amorphous InZnO_x (In/Zn = 2/1), O atom (bonded to 2 In and 2 Zn; 3.61 Å from the defect) at an O vacancy (charge 0; the missing O was bonded to 3 In; nearest metals In at 1.7 Å, In at 2.3 Å, In at 2.5 Å, In at 3.0 Å and In at 3.2 Å) | LAK on r²SCAN geometries (remark: such values missed their lab check; a learned potential made the glass; the structure isn't a minimum in HSE06; the sign means little, as η is near 1) | quadrupole coupling C_Q of ¹⁷O -1.68 MHz
amorphous InGaO_x (In/Ga = 1/1), O atom (bonded to 3 In; to 2 In and 1 Ga without the defect; 3.07 Å from the defect) at interstitial H (charge -1; as a hydroxyl; nearest metals Ga at 2.3 Å, Ga at 2.5 Å, In at 2.5 Å, In at 3.2 Å and In at 3.2 Å) | LAK on r²SCAN geometries (remark: such values missed their lab check; a learned potential made the glass; metals trap two of the electrons, and in HSE06 such forms are almost never as stable as charge +1; includes a lasting rearrangement of the glass) | quadrupole coupling C_Q of ¹⁷O 2.16 MHz
amorphous In-Ga-Zn oxide (In:Ga:Zn = 5:1:6), O atom (bonded to 3 In and 1 Zn at 2.01 to 2.23 Å), defect-free, quenched sample 7 | r2SCAN meta-GGA (remark: such values missed their lab check; a learned potential made the glass) | quadrupole coupling C_Q of ¹⁷O -2.24 MHz | field-gradient asymmetry η 0.22
amorphous Ga-Zn oxide (Ga:Zn = 1:1), O atom (bonded to 1 Ga and 2 Zn; 3.33 Å from the defect) at an O vacancy (charge 0; the missing O was bonded to 3 Ga; nearest metals Ga at 1.5 Å, Ga at 1.9 Å, Ga at 2.1 Å, Zn at 3.2 Å and Zn at 3.6 Å) | r2SCAN meta-GGA (remark: such values missed their lab check; a learned potential made the glass; includes a lasting rearrangement of the glass) | quadrupole coupling C_Q of ¹⁷O 4.36 MHz | field-gradient asymmetry η 0.36
a-InGaZnO (In:Ga:Zn = 3:2:1), O atom (bonded to 2 In and 2 Ga; 3.92 Å from the defect) at an O vacancy holding one H (charge +1; as H on metal; the missing O was bonded to 2 In and 2 Ga; nearest metals Ga at 1.8 Å, Ga at 2.1 Å, In at 2.5 Å, In at 2.6 Å and In at 3.6 Å) | LAK on r²SCAN geometries (remark: such values missed their lab check; a learned potential made the glass) | quadrupole coupling C_Q of ¹⁷O -2.88 MHz
amorphous In-Zn oxide (In:Zn = 1:2), O atom (neighbours Zn at 1.95 Å (which has 4 O), In at 2.08 Å (4 O), In at 2.19 Å (5 O), Zn at 2.29 Å (5 O); 2.65 Å from the defect) at an O vacancy holding one H (charge -1; as H on metal; the missing O was bonded to 3 In and 2 Zn; nearest metals In at 1.8 Å, Zn at 2.1 Å, In at 2.3 Å, In at 2.8 Å and Zn at 2.9 Å) | LAK on r²SCAN geometries (remark: such values missed their lab check; a learned potential made the glass; it may ionize in a larger cell; metals trap two of the electrons, and in HSE06 such forms are almost never as stable as charge +1) | quadrupole coupling C_Q of ¹⁷O 4.42 MHz | field-gradient asymmetry η 0.15
amorphous In-Ga-Zn oxide (In:Ga:Zn = 2:1:1), O atom (bonded to 3 In and 1 Ga; 3.81 Å from the defect) at an O vacancy (charge 0; the missing O was bonded to 1 In and 2 Ga; nearest metals In at 1.6 Å, Ga at 1.7 Å, Ga at 2.2 Å, Zn at 3.4 Å and Zn at 3.5 Å) | r2SCAN meta-GGA (remark: such values missed their lab check; a learned potential made the glass) | quadrupole coupling C_Q of ¹⁷O 2.75 MHz | field-gradient asymmetry η 0.61
a-InGaZnO (In:Ga:Zn = 2:1:3), O atom (bonded to 1 In, 1 Ga and 2 Zn at 1.90 to 2.20 Å), defect-free, quenched sample 6 | r2SCAN meta-GGA (remark: such values missed their lab check; a learned potential made the glass) | quadrupole coupling C_Q of ¹⁷O 2.40 MHz | field-gradient asymmetry η 0.70
amorphous InZnO_x (In/Zn = 5/1), O atom (bonded to 4 In; 3.43 Å from the defect) at interstitial H (charge -1; as H on metal; nearest metals In at 1.8 Å, In at 2.3 Å, In at 2.5 Å, In at 3.1 Å and In at 3.1 Å) | r2SCAN meta-GGA (remark: such values missed their lab check; a learned potential made the glass; usually not the lowest form at this charge; includes a lasting rearrangement of the glass) | quadrupole coupling C_Q of ¹⁷O -2.22 MHz | field-gradient asymmetry η 0.82
amorphous GaZnO_x (Ga/Zn = 2/1), O atom (bonded to 3 Ga; 2.62 Å from the defect) at an O vacancy holding one H (charge -1; as H on metal; the missing O was bonded to 2 Ga and 1 Zn; nearest metals Zn at 1.8 Å, Ga at 1.8 Å, Ga at 2.4 Å, Ga at 3.0 Å and Ga at 3.2 Å) | LAK on r²SCAN geometries (remark: such values missed their lab check; a learned potential made the glass; it may ionize in a larger cell; metals trap two of the electrons) | quadrupole coupling C_Q of ¹⁷O 4.98 MHz
amorphous Ga-Zn oxide (Ga:Zn = 1:2), O atom (bonded to 1 Ga and 2 Zn at 1.81 to 1.96 Å), defect-free, quenched sample 3 | r2SCAN meta-GGA (remark: such values missed their lab check; a learned potential made the glass) | quadrupole coupling C_Q of ¹⁷O 4.33 MHz | field-gradient asymmetry η 0.76
am-Ga2O3, O atom (bonded to 3 Ga; 2.75 Å from the defect) at interstitial H (charge +1; as a hydroxyl; nearest metals Ga at 2.3 Å, Ga at 2.4 Å, Ga at 2.7 Å, Ga at 2.7 Å and Ga at 3.0 Å) | HSE06 on r²SCAN geometries (remark: such values missed their lab check; a learned potential made the glass) | quadrupole coupling C_Q of ¹⁷O 4.46 MHz
amorphous In-Ga oxide (In:Ga = 1:5), O atom (bonded to 1 In and 2 Ga; 2.42 Å from the defect) at an O vacancy holding one H (charge -1; as H on metal; the missing O was bonded to 1 In and 2 Ga; nearest metals Ga at 1.7 Å, In at 1.9 Å, Ga at 2.1 Å, Ga at 3.1 Å and Ga at 3.6 Å) | r2SCAN meta-GGA (remark: such values missed their lab check; a learned potential made the glass; metals trap two of the electrons, and in HSE06 such forms are almost never as stable as charge +1) | quadrupole coupling C_Q of ¹⁷O 6.13 MHz | field-gradient asymmetry η 0.35
amorphous InGaO_x (In/Ga = 1/2), O atom (bonded to 3 Ga; 2.59 Å from the defect) at interstitial H (charge -1; as H on metal; nearest metals Ga at 1.8 Å, In at 2.0 Å, In at 2.7 Å, Ga at 3.2 Å and In at 3.4 Å) | HSE06 on r²SCAN geometries (remark: such values missed their lab check; a learned potential made the glass; usually not the lowest form at this charge) | quadrupole coupling C_Q of ¹⁷O 4.62 MHz
a-InGaZnO4 (cooling rate 3 K/ps), O atom (bonded to 1 In, 1 Ga and 1 Zn; 2.90 Å from the defect) at interstitial H (charge +1; as a hydroxyl; nearest metals Zn at 2.3 Å, Zn at 2.4 Å, Zn at 2.5 Å, Ga at 2.6 Å and In at 2.9 Å) | LAK on r²SCAN geometries (remark: such values missed their lab check; a learned potential made the glass; includes a lasting rearrangement of the glass) | quadrupole coupling C_Q of ¹⁷O 4.50 MHz
a-InGaZnO (In:Ga:Zn = 1:4:1), O atom (bonded to 1 In and 2 Ga; 3.71 Å from the defect) at interstitial H (charge +1; as a hydroxyl; nearest metals Ga at 2.4 Å, Ga at 2.4 Å, Zn at 2.4 Å, Ga at 2.8 Å and Zn at 3.1 Å) | HSE06 on r²SCAN geometries (remark: such values missed their lab check; a learned potential made the glass) | quadrupole coupling C_Q of ¹⁷O 5.94 MHz